Simulation summary

vdW-DF-C09 run on LuOBr, 2D sheet, parallel bilayer, Br-on-O stacking finished: conduction band minimum below the vacuum level = 3.45 eV
r2SCAN+D3(BJ) run on Te2Se, 2D sheet, parallel bilayer, Te-on-Se stacking (remark: doubtful) finished: conduction band minimum below the vacuum level = 5.38 eV
r²SCAN run on LaFI2, 2D sheet finished: conduction band minimum below the vacuum level = 3.65 eV
WC run on Sc2Se3, 2D sheet, untwisted bilayer, Se over a subsurface Se site of the other layer finished: conduction band minimum below the vacuum level = 4.95 eV
optB88-vdW run on Sb2SSe2, 2D sheet, two monolayers stacked with a 180° twist, selenium above selenium finished: conduction band minimum below the vacuum level = 5.11 eV
LDA run on CdBr2, 2D sheet, two monolayers stacked with a 180° twist, bromine above bromine finished: conduction band minimum below the vacuum level = 4.22 eV
HSE12 run on GaTeSiAs, 2D sheet (remark: doubtful) finished: conduction band minimum below the vacuum level = 3.84 eV
rev-vdW-DF2 run on ordered GeSe0.5Te0.5, 2D sheet (remark: doubtful) finished: conduction band minimum below the vacuum level = 3.62 eV
rVV10 run on SnHgSe2, 2D sheet, parallel bilayer, Se-on-Sn stacking (remark: doubtful) finished: conduction band minimum below the vacuum level = 4.54 eV
r2SCAN-L run on InGaSSe2, 2D sheet (remark: doubtful) finished: conduction band minimum below the vacuum level = 4.00 eV
HISS run on VSe2H, 2D sheet, bilayer, one layer rotated by 180°, Se directly above H finished: conduction band minimum below the vacuum level = 4.06 eV
rVV10 run on ordered Ga0.5Al0.5Se0.5S0.5, 2D sheet, two monolayers in the same orientation, selenium above selenium (remark: doubtful) finished: conduction band minimum below the vacuum level = 3.60 eV